First-principles data

Sb2Se2Te, sheet by MS2 → theoretical max. energy gap near EF 0.904 eV, theoretical highest occupied to lowest unoccupied eigenvalue gap 0.904 eV